First-principles data

We ran PBEsol ΔSCF on r2SCAN+rVV10 geometries on a surface Zr atom (bonded to 5 O and 2 F; 1.4 Å below the surface's top heavy atom; one of 4 alike) of fluorinated monoclinic ZrO2(001), with 7.5 bridging F per nm² (remark: its lab check passed, but had no case like this; less sure for a transition metal in a compound) and found that its core-level Zr 3d5/2 binding-energy shift (relative to the substrate's own line) is 0.33 eV.